RbTlSc2S4 (P-6m2) by PET-MAD-S 1.6+D3(BJ) (machine-learned potential) => volume per atom 23.4 Å3/atom
Na2ZnSnTe4 (I-4) by PET-OMat-S (machine-learned potential) => G_Hill 7.01 GPa, VRH-averaged elastic modulus E 18.84 GPa, C11 35.34 GPa, C12 17.06 GPa, C13 17.95 GPa, C33 18.61 GPa
ScBiTe (P4/nmm) by r2SCAN+SOC => E_form -0.84 eV per atom
AgCuCdSiS4 (I-4) by MACE-MPA-0 (machine-learned potential) => wavenumber of the lowest-lying optical phonon at the Brillouin zone centre (negative if imaginary) 41.51 cm⁻¹
BaAgLiSe2 (Cmme) by PBEsol => G_Hill 20.18 GPa, VRH-averaged elastic modulus E 52.70 GPa, Poisson's ratio (Voigt–Reuss–Hill average) 0.306, polycrystalline longitudinal elastic wave velocity vl 3.562 km/s, transverse elastic wave velocity in the polycrystal 1.883 km/s
HgCd2SSe2 (Cm) by HSE06 => bulk modulus B0 53 GPa
Al4BN4Sb (R3m) by vdW-DF => density of states within about 0.2 eV of the Fermi energy 0.099 states/eV per atom
BaRu3Ni2 (P6/mmm) by PBEsol => E_form 0.40 eV per atom
LuYIn6 (P4/mmm) by PET-OMAD-S (machine-learned potential) => wavenumber of the lowest-lying optical phonon at the Brillouin zone centre (negative if imaginary) 65.32 cm⁻¹
ZrNb2MoS8 (Imm2) by rev-vdW-DF2 => E_form -1.19 eV per atom
Cu3TaSe4 (I-42m) by PET-OMat-S (machine-learned potential) => C44 20.76 GPa, Poisson's ratio (Voigt–Reuss–Hill average) 0.380, polycrystalline longitudinal elastic wave velocity vl 3.693 km/s, transverse elastic wave velocity in the polycrystal 1.623 km/s, elastic Debye temperature θD 193.8 K
TaNiGe (P4/nmm) by optB88-vdW => E_form -0.31 eV per atom
AgTlCoCl4 (I-4), collinear up-up-down state by PBEsol+U => highest spin moment of any atom 2.540 μB, energy relative to the state initialized with parallel spins 0.312 meV per Co atom
Ti2TaRu3 (Cmmm) by PET-MAD-S 1.6 (machine-learned potential) (remark: without LO-TO splitting) => ω_max(Γ) 253 cm⁻¹
AgNaIn2Te4 (I-42m), lattice parameters set to AgCuIn2Te4 values by HSE06 => onset energy of strong light absorption (abs. coeff. 10/μm) 2.214 eV, optical reflectance for 589 nm light 26.55 %, n(589 nm) 3.077, imaginary refractive index (589 nm) 0.366, n(193 nm) 1.950, imaginary refractive index (193 nm) 2.058
Ti2Al3 (I4/mmm) by r2SCAN => density of states within about 0.2 eV of the Fermi energy 0.671 states/eV per atom